First-principles data

When Si-doped polar orthorhombic Hf$_{0.75}$Zr$_{0.25}$O$_2$ (Pca2₁) with Si on 3.12% of cation sites (no applied stress, one quasirandom Hf$_{23}$Zr$_8$SiO$_{64}$ supercell, single-domain homogeneous reversal by way of the T phase (P4_2/nmc)) is calculated with r2SCAN+rVV10 (remark: not checked against measurements; the tetragonal structure is distorted), the ΔE$_{sw}$ (switching barrier) is 31.3 meV per formula unit, the energy of the switched state relative to the initial state, with the dopant sites unchanged is -2.1 meV per formula unit and the ½ΔP on switching, c-axis component is 48.4 μC cm⁻². When Ti-doped polar orthorhombic HfO$_2$ (Pca2₁) with Ti on 12.5% of cation sites ((111) layer under equibiaxial strain of +2%, one Hf$_{28}$Ti$_4$O$_{64}$ special quasi-random cell, domain-wall-free polarization reversal through the tetragonal phase) is calculated with HSE06 on r2SCAN+rVV10 geometries (remark: not checked against measurements; the tetragonal structure is distorted), the ΔE$_{sw}$ (switching barrier) is 52.9 meV per formula unit. When yttrium-doped wurtzite Al$_{0.67}$Sc$_{0.33}$N (16.7% of cation sites) ((0001) film under 0% biaxial strain, one quasirandom Al$_{24}$Sc$_{16}$Y$_8$N$_{48}$ supercell, lowest of the unconstrained polarization-reversal paths found, 48 f.u. reversed) is calculated with DFT-LDA (remark: not checked against measurements), the ΔE$_{sw}$ (switching barrier) is 40.6 meV per formula unit. We ran r2SCAN meta-GGA on Pca2₁ ZrO$_2$ with 3.12% La on cation sites and 1.56% H on anion sites (unstressed, a single quasi-random Zr$_{31}$LaO$_{63}$H supercell, uniform P reversal in which polar and spacer layers trade places) (remark: not checked against measurements) and found that its ΔE$_{sw}$ (switching barrier) is 47.2 meV per formula unit, its energy of the switched state relative to the initial state, with the dopant sites unchanged is 14.3 meV per formula unit and its ½ΔP on switching, c-axis component is 49.4 μC cm⁻². When wurtzite ZnO:Y with 12.5% cation-site substitution and 6.25% of cation sites vacant for charge compensation (σ = 0, Zn$_{39}$Y$_6$O$_{48}$ SQS (one configuration), lowest path found for P reversal of 48 f.u., no constraint on the path) is calculated with HSE06 on r2SCAN+rVV10 geometries (remark: not checked against measurements), the ΔE$_{sw}$ (switching barrier) is 54.7 meV per formula unit. When polar orthorhombic (Pca21) HfO$_2$ with Ba on 3.12% of the cation sites and W on 3.12% of the cation sites (σ = 0, Hf$_{30}$BaWO$_{64}$ SQS (one configuration), lowest path found for P reversal of 32 f.u., no constraint on the path) is calculated with HSE06 on r2SCAN+rVV10 geometries (remark: not checked against measurements), the ΔE$_{sw}$ (switching barrier) is 37.1 meV per formula unit. When polar o-Hf$_{0.5}$Zr$_{0.5}$O$_2$ with 3.12% of the cations replaced by Be and 1.56% of the O sites left vacant as compensation (ε = 0% (biaxial), (001) film, Zr$_{16}$Hf$_{15}$BeO$_{63}$ SQS supercell, uniform P reversal, spacer and polar layers trading places) is calculated with DFT-LDA (remark: not checked against measurements), the ΔE$_{sw}$ (switching barrier) is 45.4 meV per formula unit, the energy of the switched state relative to the initial state, with the dopant sites unchanged is 6.0 meV per formula unit and the ½ΔP on switching, c-axis component is 49.9 μC cm⁻². We ran HSE06 on r2SCAN+rVV10 geometries on polar orthorhombic (Pca21) ZrO2 with Mg on 6.25% of the cation sites and compensating vacancies on 3.12% of the O sites ((111) film at 0% biaxial strain, one quasi-random Zr30Mg2O62 cell, lowest unconstrained path found for polarization reversal in 32 formula units) (remark: not checked against measurements) and found that its ΔE$_{sw}$ (switching barrier) is 12.5 meV per formula unit. When wurtzite Al0.75Sc0.25N with O on 6.25% of the anion sites and compensating vacancies on 2.08% of the cation sites ((0001) film at +1% biaxial strain, one quasi-random Al35Sc12N45O3 cell, uniform polarization reversal through the layered hexagonal structure) is calculated with HSE06 on r2SCAN+rVV10 geometries (remark: not checked against measurements), the ΔE$_{sw}$ (switching barrier) is 221.4 meV per formula unit. When wurtzite GaN with Ca on 16.7% of the cation sites and Hf on 16.7% of the cation sites ((0001) film at 0% biaxial strain, one quasi-random Ga32Ca8Hf8N48 cell, lowest unconstrained path found for polarization reversal in 48 formula units) is calculated with GGA-PBEsol (remark: not checked against measurements), the ΔE$_{sw}$ (switching barrier) is 78.2 meV per formula unit. When wurtzite Al$_{0.75}$Sc$_{0.25}$N with 2.08% of the anions replaced by As (σ = 0, Al$_{36}$Sc$_{12}$N$_{47}$As SQS (one configuration), lowest path found for P reversal of 48 f.u., no constraint on the path) is calculated with HSE06 on r2SCAN+rVV10 geometries (remark: not checked against measurements), the ΔE$_{sw}$ (switching barrier) is 65.0 meV per formula unit. We ran GGA-PBEsol on polar o-Hf$_{0.75}$Zr$_{0.25}$O$_2$ with 6.25% of the cations replaced by Gd and 1.56% of the O sites left vacant as compensation (no applied stress, one quasirandom Hf$_{23}$Zr$_7$Gd$_2$O$_{63}$ supercell, single-domain homogeneous reversal by way of the T phase (P4_2/nmc)) (remark: not checked against measurements; the tetragonal structure is distorted) and found that its ΔE$_{sw}$ (switching barrier) is 55.4 meV per formula unit, its energy of the switched state relative to the initial state, with the dopant sites unchanged is 20.4 meV per formula unit and its ½ΔP on switching, c-axis component is 49.4 μC cm⁻². We ran GGA-PBEsol on wurtzite ZnO with 4.17% of the anions replaced by Se (stress-free conditions, Zn$_{48}$O$_{46}$Se$_2$ computational cell, 48 formula units reversing polarization by the lowest-barrier unconstrained path located) (remark: not checked against measurements) and found that its ΔE$_{sw}$ (switching barrier) is 56.2 meV per formula unit. We ran r2SCAN meta-GGA on Sn-doped polar orthorhombic Hf$_{0.5}$Zr$_{0.5}$O$_2$ (Pca2₁) with Sn on 6.25% of cation sites ((111) film with ε$_{xx}$ = ε$_{yy}$ = +2% in the film plane, one Hf$_{15}$Zr$_{15}$Sn$_2$O$_{64}$ SQS supercell, homogeneous reversal via space group Pbcm, O atoms traversing the cation planes) (remark: not checked against measurements) and found that its ΔE$_{sw}$ (switching barrier) is 186.6 meV per formula unit, its energy of the switched state relative to the initial state, with the dopant sites unchanged is 5.4 meV per formula unit and its ½ΔP on switching, c-axis component is 76.7 μC cm⁻². When polar orthorhombic (Pca21) HfO2 with Y on 12.5% of the cation sites and Mo on 6.25% of the cation sites (stress-free, one quasi-random Hf26Y4Mo2O64 cell, uniform polarization reversal with the polar and spacer layers swapping roles) is calculated with r2SCAN meta-GGA (remark: not checked against measurements; another path to the same state is lower), the ΔE$_{sw}$ (switching barrier) is 46.2 meV per formula unit. We ran DFT-LDA on wurtzite AlN with Zn on 16.7% of the cation sites and Hf on 16.7% of the cation sites ((0001) film at +2% biaxial strain, one quasi-random Al32Zn8Hf8N48 cell, uniform polarization reversal through the layered hexagonal structure) (remark: not checked against measurements) and found that its ΔE$_{sw}$ (switching barrier) is 171.4 meV per formula unit, its energy of the switched state relative to the initial state, with the dopant sites unchanged is -7.5 meV per formula unit and its ½ΔP on switching, c-axis component is 108.3 μC cm⁻². We ran DFT-LDA on (Zn, Zr)-codoped w-GaN with Zn on 16.7% and Zr on 16.7% of cation sites ((0001) film, +2% biaxial strain, Ga$_{32}$Zn$_8$Zr$_8$N$_{48}$ SQS cell, homogeneous polarization switching via the h-BN-like structure) (remark: not checked against measurements) and found that its ΔE$_{sw}$ (switching barrier) is 271.8 meV per formula unit, its energy of the switched state relative to the initial state, with the dopant sites unchanged is -3.7 meV per formula unit and its ½ΔP on switching, c-axis component is 112.9 μC cm⁻². We ran r2SCAN meta-GGA on wurtzite AlN with Ca on 8.33% of the cation sites and Hf on 8.33% of the cation sites ((0001) film at +3% biaxial strain, one quasi-random Al40Ca4Hf4N48 cell, uniform polarization reversal through the layered hexagonal structure) (remark: not checked against measurements) and found that its ΔE$_{sw}$ (switching barrier) is 187.8 meV per formula unit, its energy of the switched state relative to the initial state, with the dopant sites unchanged is 10.4 meV per formula unit and its ½ΔP on switching, c-axis component is 106.3 μC cm⁻². When strontium-doped wurtzite Zn$_{0.67}$Mg$_{0.33}$O (16.7% of cation sites) (σ = 0, Zn$_{24}$Mg$_{16}$Sr$_8$O$_{48}$ SQS (one configuration), lowest path found for P reversal of 48 f.u., no constraint on the path) is calculated with GGA-PBEsol (remark: not checked against measurements), the ΔE$_{sw}$ (switching barrier) is 28.9 meV per formula unit. When wurtzite AlN with Be on 8.33% of the cation sites and Si on 8.33% of the cation sites (stress-free, one quasi-random Al40Be4Si4N48 cell, lowest unconstrained path found for polarization reversal in 48 formula units) is calculated with r2SCAN meta-GGA (remark: not checked against measurements), the ΔE$_{sw}$ (switching barrier) is 74.2 meV per formula unit. When polar o-ZrO$_2$ with 12.5% of the cations replaced by Gd and 3.12% of the O sites left vacant as compensation ((001) film under +2% biaxial strain, one quasirandom Zr$_{28}$Gd$_4$O$_{62}$ supercell, lowest of the unconstrained polarization-reversal paths found, 32 f.u. reversed) is calculated with GGA-PBEsol (remark: not checked against measurements; a more distorted form of the stress-free polar phase is lower), the ΔE$_{sw}$ (switching barrier) is 19.3 meV per formula unit. When polar orthorhombic (Pca21) ZrO$_2$ with Ca on 3.12% of the cation sites and W on 3.12% of the cation sites (0 GPa, one Zr$_{30}$CaWO$_{64}$ quasirandom supercell, spatially uniform +P to −P switching, cross-plane oxygen motion through Pbcm) is calculated with GGA-PBEsol (remark: not checked against measurements), the ΔE$_{sw}$ (switching barrier) is 133.6 meV per formula unit, the energy of the switched state relative to the initial state, with the dopant sites unchanged is 0.1 meV per formula unit and the ½ΔP on switching, c-axis component is 67.1 μC cm⁻². When Y,Gd-codoped polar orthorhombic (Pca2_1) HfO$_2$ with Y on 6.25% and Gd on 6.25% of the cation sites and compensating vacancies on 3.12% of the O sites (unstressed, a single quasi-random Hf$_{28}$Y$_2$Gd$_2$O$_{62}$ supercell, uniform P reversal in which polar and spacer layers trade places) is calculated with HSE06 on r2SCAN+rVV10 geometries (remark: not checked against measurements), the ΔE$_{sw}$ (switching barrier) is 44.3 meV per formula unit. When polar o-Hf$_{0.5}$Zr$_{0.5}$O$_2$ with 6.25% of the cations replaced by Ag and 4.69% of the O sites left vacant as compensation (σ = 0, Hf$_{15}$Zr$_{15}$Ag$_2$O$_{61}$ SQS (one configuration), lowest path found for P reversal of 32 f.u., no constraint on the path) is calculated with r2SCAN+rVV10 (remark: not checked against measurements; its saddle is one of uniform reversal), the ΔE$_{sw}$ (switching barrier) is 15.6 meV per formula unit.